trigonal CdZn₇S₆Te₂ in P3m1 by HSE06 -> calculated widest gap near the Fermi level 1.148 eV, calculated gap between filled and empty levels 1.148 eV
rhombohedral Mn₂Cr₃FeO₈ in R-3m, neutral point defect Fe(Mn), 28 atoms/cell by r2SCAN (remark: doubtful: the moment doesn't fit the electron count, so bands are partly filled on this k-mesh) -> net spin moment of the cell 7.978 μB, largest spin moment on one atom 4.081 μB
YMnSi in Pnma, neutral Y vacancy, 24-atom cell by HSE06 -> density of states within about 0.4 eV of the Fermi level 0.425 states/eV per atom, spin polarisation near the Fermi level 7.97 %, net spin moment of the cell 0.521 μB, largest spin moment on one atom 4.220 μB
orthorhombic Ta₄TiC₅ in Immm by vdW-DF-C09 -> density of states within about 0.2 eV of the Fermi level 0.298 states/eV per atom